DFT results

* ZnInGaO4 [R3m], Ca on Zn's site, ordered model, neutral, 1e20 defects/cm³, 300 K, relaxation-time approximation: PBEsol (partly with r2SCAN force constants) + T-matrix and Boltzmann transport (remark: the same calculation in r2SCAN missed its lab check; the real, disordered material conducts heat much less well) phonon mean free path (below which 50% of the heat is carried) 180 nm